Calculated properties

Formula, Space group, System, Theory, Remark, Formation energy [eV]
AgPd₂Sr₅, Fmmm, "neutral vacancy on the silver sublattice (VAg), pure-element reservoirs, 32-atom supercell", DFT-PBEsol, doubtful: it relaxed to a cell whose proportions differ from the given one's by over 8%, 0.84
Ga5AlP2As4, P3m1, "neutral Ga vacancy (site 2 of 5), 36-atom cell, from the pure elements", PET-OMat-S (machine-learned potential), -, 3.71
WCo2Ni, P4/mmm, "neutral W-on-Ni antisite, 32-atom cell, from the pure elements", DFT-PBEsol, -, 1.20
AlAg₆Mg, P4/mmm, "neutral vacancy on the silver sublattice (VAg) (site 1 of 2), pure-element reservoirs, 32-atom supercell", DFT-PBEsol, -, 0.95
Zn₂Rh₅Ti, I4/mmm, "neutral vacancy on the rhodium sublattice (VRh) (next to 8 Rh and 4 Ti), pure-element reservoirs, 32-atom supercell", DFT-r2SCAN, -, 2.85
Nb₁₅Ta, Cmmm, "neutral tantalum antisite on the niobium site (TaNb) (site 2 of 7), niobium-rich, 32 atoms/cell", DFT-r2SCAN, doubtful: the reference from which the result counts may be unsound, 0.08
Y₅BSe₄, I4/m, "neutral vacancy on the yttrium sublattice (VY) (next to 2 B and 4 Se), pure-element reservoirs, 40-atom supercell", OFR2, doubtful: it includes the strain energy of another functional's geometry, 3.10
InZr₃N, Cmcm, "neutral vacancy on the indium sublattice (VIn), pure-element reservoirs, 30-atom supercell", OFR2, doubtful: it includes the strain energy of another functional's geometry, 2.96